{"compound": "β-Ge₃N₄(0001) surface", "space_group": "No. 176", "system": "7.7 Å film", "method": "HSE06@PBE", "electron affinity [eV]": 4.75}